Computed values

Crystal	Symmetry	Case	Theory	Remark	Result
Na2CdZnP2	Pmmn	-	a fit to the RPA's screening (on r2SCAN's bands)	-	range-separation parameter 1.14 Å⁻¹
Ba-Pt-Bi compound BaPtBi	P-6m2, #187	(10-11)-oriented surface	learned potential, on a structure that it relaxed and DFT didn't	-	machine-learning force field (MLFF) adsorption energy ΔE_ads of H at a geometry relaxed only with the MLFF -0.28 eV; machine-learning force field (MLFF) adsorption energy ΔE_ads of O at a geometry relaxed only with the MLFF -0.15 eV; adsorption energy of CO predicted by a machine-learned interatomic potential on its own optimized structure, with no DFT optimization -1.35 eV
ScIr2In	Fm-3m	-	DFT-r2SCAN	-	electrical resistivity at 300 K 7.5 micro-ohm cm
LiTmO2	P21/c	-	DFT-r2SCAN	4f moments left out	magnetic moment per atom 0.00 Bohr magnetons per atom